DFT results

When the reaction Ru(tmm)(CO)3 → C7H5O3Ru* + H* (by C-H scission; Ru(tmm)(CO)3 = tricarbonyl(trimethylenemethane)ruthenium) at a full inhibitor layer of butanoic acid (bound by nPrCOOH → C4H7O2* + ½ H2; 6.3 per nm²), less one molecule per cell, on bare Ru(0001) (1.57 nm² cell) is calculated with rev-vdW-DF2//r2SCAN+rVV10 (remark: not checked against measurements; the inhibitors move aside, over an unknown barrier; the top may be a constrained point on the way into the layer), the ETS − E(separated reactants) is 1.85 eV and the change in transition-state energy due to the inhibitor (inhibited − uninhibited, most favorable site on each) is 4.88 eV.

When MoO2Cl2 adsorbed on a full inhibitor layer of butanoic acid (bound by nPrCOOH → C4H7O2* + ½ H2; 5.6 per nm²) on bare (100) face of TiN (1.78 nm² slab cell, gas phase at 10 Pa) is calculated with transition-state theory on r2SCAN+rVV10 (remark: not checked against measurements; the adsorbed precursor is ionized, so this holds only at about one per cell; with estimated vibrations), the base-10 logarithm of the equilibrium fractional coverage of the intact adsorbate at 400 °C, without reactions is -7.5.